First-principles data

We ran DFT (r2SCAN) on CsAu3Si2 (Pmmn) and found that its density ρ is 9.11 g/cm3, its signed distance to the hull of all other phases (positive above) is 19 meV per atom, its cohesive energy of the solid is 3.63 eV/atom and its electronic DOS g(EF) is 0.10 per eV per atom.
We ran DFT (r2SCAN) on KMgAsO4 (Pc) and found that its density ρ is 3.00 g/cm3, its signed distance to the hull of all other phases (positive above) is 37 meV per atom and its cohesive energy of the solid is 4.52 eV/atom.
When Cu12Nb3SbTe16 (I-43m) is calculated with HSEsol, the cell volume per atom is 26.0 Å³/atom.
We ran DFT (r2SCAN) on a Hf3Ge(111) slab (P4_2/n) and found that its vacuum work function is 3.99 eV.
We ran RPBE on TiW3B4 (Pmm2) (remark: −1.27 eV on another face) and found that its E_ads(O) from RPBE is -0.437 eV.
When Ta3MoN2 (P4mm) is calculated with DFT (r2SCAN), the shear modulus is 148 GPa and the elastic modulus (E) is 384 GPa.
We ran the study of adsorption in HSE06+D4 (starting from r2SCAN+rVV10's structures) on a Ti4CuN2(130) slab (Cmcm) and found that its HSE06+D4 adsorption energy of hydrogen is -1.42 eV.
We ran RPBE on a HfZr2Mn8Al(100) slab (Cm) (slab: large) (remark: relaxed again to a volume 9% smaller than its try's) and found that its E_ads(C) from RPBE is 0.67 eV, its E_ads(O) from RPBE is -2.63 eV and its RPBE adsorption energy difference E_ads(C) − E_ads(O) is 3.30 eV.
When Sc4Te4Se (I4/m) is calculated with DFT (r2SCAN), the magnetic moment per atom is 0.00 Bohr magnetons per atom.
We ran hybrid DFT (HSE06) on Zn2GeTe4 (I-42m) and found that its calculated minimum direct band gap is 1.81 eV, its density ρ is 5.40 g/cm3 and its signed distance to the hull of all other phases (positive above) is 20 meV per atom.
We ran DFT (r2SCAN) on BiZr2O2 (I4/mmm) and found that its calculated band gap is 0.00 eV.
When AcPtI (P-3m1) (start: r²SCAN) is calculated with G0W0 from r2SCAN, the smallest direct quasiparticle gap from G0W0 on top of r2SCAN is 1.26 eV and the offset of the smallest direct gap above the band gap in G0W0 starting from r2SCAN is 0.17 eV.
We ran DFT (r2SCAN) on a W3Si4(103) slab (I4/mmm) and found that its surface energy per unit area is 2.57 J/m².
When SrIn2O4 (Pnma) is calculated with the study of doping limits (r2SCAN, against HSE06's band edges), the n-type Fermi-level limit below EC is -0.51 eV, the p-type Fermi-level pinning energy above the valence-band maximum is 0.86 eV and the lower of the n-type and p-type doping limits is -0.51 eV.
We ran DFT (r2SCAN) on a BaPdGa2Ge(103) slab (I4mm) and found that its Ead (intact H2O, r2SCAN) is -0.78 eV.
When BaPd5Sn3 (Cmcm) is calculated with DFT (r2SCAN), the formation energy from the elements is -0.64 eV/atom.